First-principles data

With hybrid DFT (HSE06), we obtain for hexagonal LaZnSi (P6₃/mmc) a density of states N(E) averaged over approximately EF ± 0.4 eV of 0.484 states/eV per atom.

Calculations on a neutral Hf interstitial in tetragonal ScHfCu (I4mm) (27-atom supercell) with DFT-PBEsol yield a density of states N(E) averaged over approximately EF ± 0.4 eV of 0.983 states/eV per atom.

With HISS, we obtain for substitutional K on the Ba site in tetragonal Ba₃Mg₄Zn₄ (I4̄2m) (1 out of 9) a density of states N(E) averaged over approximately EF ± 0.4 eV of 0.676 states/eV per atom.

Calculations on a neutral Pd-on-Mg antisite defect (next to 7 Mg and 7 Pd) in rhombohedral Mg₄Pd₃ (R3̄) (28-atom supercell) with hybrid DFT (HSE06) yield a density of states N(E) averaged over approximately EF ± 0.4 eV of 0.330 states/eV per atom.

With DFT (LDA), we obtain for a neutral missing Cu atom (next to 12 Cu) in cubic Cu₇Ge (Fm3̄m) (32-atom supercell) a density of states N(E) averaged over approximately EF ± 0.4 eV of 0.284 states/eV per atom.

With r2SCAN+D3(BJ)-ATM, we obtain for a neutral Ti vacancy (6-fold site) in Ti3ZnC2 (P63/mmc) (48-atom cell) a density of states N(E) averaged over approximately EF ± 0.4 eV of 0.518 states/eV per atom.

Calculations on Na substituting for Zr (site 1 of 2) in Hf2Zr2NbN5 (C2) (1 in 6) with hybrid DFT (HSE06) yield a density of states N(E) averaged over approximately EF ± 0.4 eV of 0.207 states/eV per atom.

With optB88-vdW, we obtain for rhombohedral Ta₃W₃Mo (R3m) a density of states N(E) averaged over approximately EF ± 0.4 eV of 0.597 states/eV per atom.

Calculations on tetragonal Zr₄AuGe (P4/mcc) with DFT-PBEsol yield a density of states N(E) averaged over approximately EF ± 0.4 eV of 0.960 states/eV per atom.

With hybrid DFT (HSE06), we obtain for a neutral missing As atom in tetragonal CrCo₅As (P4/mmm) (28-atom supercell) a density of states N(E) averaged over approximately EF ± 0.4 eV of 0.342 states/eV per atom, a DOS spin polarization near EF of -26.48 %, a net μ_spin per cell of 42.42 μB and a largest local magnetic moment (spin contribution) of 2.118 μB.

With mBEEF, we obtain for Cu4Ag2Al9 (C2) a density of states N(E) averaged over approximately EF ± 0.4 eV of 0.303 states/eV per atom.

With DFT-PBEsol, we obtain for a neutral missing Sb atom in hexagonal Ba₅Sb₃ (P6₃/mcm) (32-atom supercell) a density of states N(E) averaged over approximately EF ± 0.4 eV of 0.689 states/eV per atom.

With DFT-PBEsol, we obtain for monoclinic NbTi₃O₈ (Cm) a density of states N(E) averaged over approximately EF ± 0.4 eV of 0.539 states/eV per atom.

Calculations on Fe substituting for Cu in Ba2CuZn (P63/mmc) (1 in 8) with DFT (LDA) yield a density of states N(E) averaged over approximately EF ± 0.4 eV of 0.758 states/eV per atom and a largest local magnetic moment (spin contribution) of 2.451 μB.

With DFT (r2SCAN), we obtain for hexagonal Ca₅Ir₃S₆O₆ (P6̄2m) (remark: doubtful: the cells may be in different spin or electronic states, so their differences needn't come from the stated change) a density of states N(E) averaged over approximately EF ± 0.4 eV of 0.395 states/eV per atom.

With hybrid DFT (HSE06), we obtain for substitutional Ni on the Pd site in rhombohedral Pd₃Se₈ (R3̄) (1 out of 9) a density of states N(E) averaged over approximately EF ± 0.4 eV of 0.449 states/eV per atom.

With r2SCAN+SOC, we obtain for Ga substituting for Zn in Ca2Rh3Zn (R-3m) (1 in 4) a density of states N(E) averaged over approximately EF ± 0.4 eV of 0.733 states/eV per atom.

Calculations on the neutral Cu interstitial in trigonal BaRuPtO₆ (P312) (27-atom supercell) with DFT (r2SCAN) yield a density of states N(E) averaged over approximately EF ± 0.4 eV of 0.223 states/eV per atom, a DOS spin polarization near EF of 47.31 %, a net μ_spin per cell of 9 μB and a largest local magnetic moment (spin contribution) of 1.535 μB.

With HSEsol, we obtain for substitutional Ag on the Ir site in tetragonal Ir₄Cu (I4/m) (25% Ag-doped) a density of states N(E) averaged over approximately EF ± 0.4 eV of 0.666 states/eV per atom.

Calculations on a neutral Pd-on-Ir antisite defect in tetragonal IrPd₂Zn₅ (I4/mmm) (32-atom supercell) with optB88-vdW yield a density of states N(E) averaged over approximately EF ± 0.4 eV of 0.285 states/eV per atom.

With HSE12s, we obtain for substitutional Sn on the In site in hexagonal CuIn (P6₃/mmc) (1 out of 12) (remark: doubtful) a density of states N(E) averaged over approximately EF ± 0.4 eV of 0.335 states/eV per atom.

Calculations on a neutral Nb vacancy (site 1 of 2) in TiNb4WC4 (P-1) (30-atom cell) with hybrid DFT (HSE06) yield a density of states N(E) averaged over approximately EF ± 0.4 eV of 0.307 states/eV per atom.

Calculations on substitutional Au on the Pd site (site 2 of 4) in tetragonal Pd₉Cu₂Bi (P4/mmm) (1 out of 18) with SG4 yield a density of states N(E) averaged over approximately EF ± 0.4 eV of 0.827 states/eV per atom.

With DFT (LDA), we obtain for L11 PdAg (R3̄m) a density of states N(E) averaged over approximately EF ± 0.4 eV of 0.509 states/eV per atom.